{"compound": "fluorinated monoclinic HfO2(001) with 7.6 × 10¹⁴ bridging F atoms/cm²", "system": "F atom (in F5Mo; bonded to Mo, and to Hf of the surface) of reacted MoF6 (split into F5Mo (on Hf and O) and F (on Hf)), surface coverage 0.95 nm⁻²", "method": "HSE06 ΔSCF on r2SCAN+rVV10 geometries", "remark": "not checked against measurements; one of several forms of this termination; the surface is metastable, as it has a lower form; other products may be lower", "core-level F 1s binding-energy shift (relative to F bonded to Mo in gaseous MoF6) [eV]": -1.45}